Calculations on the AgTeSe₄ (010) surface (space group P2/c) (7.9 Å thick film) with PBEsol yield a surface energy of 0.51 J/m^2.

Calculations on a neutral Ta vacancy defect in Hf₂TaGe₂ (space group P4/mbm) (30 atoms per supercell, pure elements as reference) with LAK (remark: doubtful: it includes the strain energy of another functional's geometry) yield a formation enthalpy of 2.62 eV.

Calculations on the Mg₅MnPt₆ (001) surface (space group Immm) (6.2 Å thick film) with PBEsol (remark: doubtful) yield a mean density of states in a window of roughly ±0.2 eV centred on EF of 0.442 states/eV per atom.

Calculations on a Zn-on-Cu substitution in ZrCuGaGe (space group P4/nmm) (sublattice concentration 1/8) with LDA (remark: doubtful: it includes the strain energy of another functional's geometry) yield a substitution energy E_sub of -0.11 eV.

With r2SCAN, we obtain for a thin film exposing the (110) face of TaOsSb (slab thickness of about 13 Å, indexed in the ordered cell, Sb atoms nearest the surface replaced with P) an electron work function of 4.15 eV.

Calculations on Fe₄CoGa (space group P4/mmm) with N12 (remark: doubtful: it includes the strain energy of another functional's geometry) yield a ΔEf of -0.07 eV atom⁻¹.

Calculations on BeCdSn2P4 (space group I-4) with HSE06 yield a calculated energy band gap of 1.65 eV.

With PET-MAD-S 1.6 (machine-learned potential), we obtain for a sheet of TaSn2S4Se2 (space group Cm) (1 layer) (remark: doubtful: it includes the strain energy of another functional's geometry) a ΔEf of -0.62 eV atom⁻¹.

Calculations on Li4Bi4SeS3 (space group Cm) with PBEsol yield a mean atomic volume of 24.7 A^3/atom.

With LDA, we obtain for a Sn-on-In substitution (site 2 of 6) in In₆NP₃As₂ (space group Pm) (sublattice concentration 1/12) a calculated E_gap (HOMO-LUMO) of 0.000 eV.

Calculations on CoPt4Ni4 (space group I4/mmm) with r2SCAN yield a total magnetic moment per atom of 0.76 Bohr magnetons per atom.

Calculations on the (001) surface of TaPt2 (space group I4/mmm) (4.2 Å film) with PBEsol yield an electron work function of 5.53 eV.

Calculations on a two-dimensional structure of Sb₂S₂Te (space group R3m) (2-layer) with PBEsol+D3(BJ) (remark: doubtful) yield an IP of 4.20 eV.

With PBEsol, we obtain for Hg substituting for In (12-fold site) in LaMnIn5 (space group P4/mmm) (1 in 20) a lattice parameter along the a axis of 4.677 Å, a lattice parameter c of 7.612 Å, an avg. dopant–NN distance (12 neighbors) of 3.298 Å and a ΔV/V (per-atom volumes) of -0.177 %.

With r2SCAN, we obtain for MgHf₂C (space group R3m) a mean density of states in a window of roughly ±0.4 eV centred on EF of 0.575 states/eV per atom.

With PBEsol, we obtain for Mg2SSe (space group Pmmn) a calculated smallest valence-to-conduction band gap at the same k-point of 1.968 eV.

Calculations on BaCo2F6 (space group P-31m) with PBEsol+U yield a highest spin moment of any atom of 2.785 μ_B.

With PBEsol, we obtain for a H-on-O substitution (site 2 of 2) in PdSO₄ (space group C2/c) (sublattice concentration 1/32) a net spin magnetic moment per cell of 1 μ_B and a highest spin moment of any atom of 0.368 μ_B.

With OFR2, we obtain for Nb₃Si₂ (space group P4/mbm) (remark: doubtful: it includes the strain energy of another functional's geometry) a ΔEf of -0.66 eV atom⁻¹.

With r2SCAN, we obtain for a thin film exposing the (112̄0) face of LaHg₂ (thickness of about 8 Å, with substitution of the outermost Hg by Cd) a mean density of states in a window of roughly ±0.2 eV centred on EF of 0.803 states/eV per atom.

With rev-vdW-DF2, we obtain for a Lu-on-Ba substitution in BaCaNi₂Si₂ (space group P4mm) (sublattice concentration 1/4) a mean density of states in a window of roughly ±0.4 eV centred on EF of 0.704 states/eV per atom.

Calculations on Ca3W2N6 (space group I4/mmm) with PBEsol yield a ΔEf of -1.03 eV atom⁻¹.

With r2SCAN, we obtain for a Ga-on-Al substitution (next to 3 Al, 8 Ru and 3 Ti) in Ti₂Ru₄PtAl₃ (space group Cm) (sublattice concentration 1/9) a substitution energy E_sub of 0.70 eV.

Calculations on the Cs₂PdH₄ (100) surface (space group P4₂/mnm) (6.1 Å thick film) with r2SCAN yield a calculated energy band gap of 3.29 eV.